DFT results

Formula	Symmetry	Case	Functional	Result
marcasite-type nickel diselenide	Pnnm	-	DFT (PBEsol)	bulk modulus 109 GPa
MgFeAl<sub>5</sub>	P4/mmm	-	r2SCAN meta-GGA	largest atomic moment 1.52 μB; magnetisation 0.00 T; size of the spin polarisation at Fermi level 0.00 %; lead of parallel spins over the best other order -60 meV per magnetic atom
palmierite-type Ba<sub>3</sub>Nb<sub>2</sub>O<sub>8</sub>	R-3m	(01-12)-oriented surface	r2SCAN meta-GGA	surface energy 0.66 J/m²
ordered Mg<sub>0.25</sub>Hg<sub>0.75</sub>Te	P-43m	temperature: 300, mass of: Hg, mass: 65.4	Boltzmann equation in r²SCAN, with Hg's mass set to 65.4	mean lattice thermal conductivity at 300 K by the Boltzmann equation in r2SCAN, with one element's mass changed 1.10 W/(m K); lattice thermal conductivity in its best direction at 300 K by the Boltzmann equation in r2SCAN, with one element's mass changed 1.10 W/(m K); lattice thermal conductivity in its worst direction at 300 K by the Boltzmann equation in r2SCAN, with one element's mass changed 1.10 W/(m K); ratio of the best direction's lattice thermal conductivity to the worst's at 300 K by the Boltzmann equation in r2SCAN, with one element's mass changed 1.00; mean lattice thermal conductivity with one isotope of each element at 300 K by the Boltzmann equation in r2SCAN, with one element's mass changed 1.11 W/(m K); mean width of the phonons, as a share of their frequency, at 300 K by the Boltzmann equation in r2SCAN, with one element's mass changed 5.52 %
Rb<sub>2</sub>Zn<sub>2</sub>O<sub>3</sub>	C2/m	-	r2SCAN meta-GGA	density 5.03 g/cm³; energy above competing phases 13 meV/atom
ZnCo<sub>2</sub>S<sub>4</sub>	Fd-3m	-	Boltzmann equation in r²SCAN	share of the lattice thermal conductivity that is tunnelling between modes at 300 K by the Boltzmann equation in r2SCAN 1.27 %; ratio of the best direction's lattice thermal conductivity to the worst's at 300 K by the Boltzmann equation in r2SCAN 1.00; lattice thermal conductivity in its worst direction at 300 K by the Boltzmann equation in r2SCAN 27.50 W/(m K); mean width of the phonons, as a share of their frequency, in r2SCAN at 300 K 0.5 %; mean lattice thermal conductivity in r2SCAN at 300 K 27.5 W/(m K)
NaIn<sub>5</sub>S<sub>8</sub>	R-3m	temperature: 300, grain: 50	Boltzmann equation in r²SCAN+rVV10	mean lattice thermal conductivity at 300 K by the Boltzmann equation in r2SCAN 4.92 W/(m K); lattice thermal conductivity in its worst direction at 300 K by the Boltzmann equation in r2SCAN 4.90 W/(m K); ratio of the best direction's lattice thermal conductivity to the worst's at 300 K by the Boltzmann equation in r2SCAN 1.01; mean width of the phonons, as a share of their frequency, at 300 K by the Boltzmann equation in r2SCAN 2.59 %; share of the lattice thermal conductivity that is tunnelling between modes at 300 K by the Boltzmann equation in r2SCAN 5.49 %; mean lattice thermal conductivity in r2SCAN with dispersion forces at 300 K in grains of 50 nm 2.1 W/(m K)
CaAuGa	Pnma	(101)-oriented surface	r2SCAN meta-GGA	work function 2.96 eV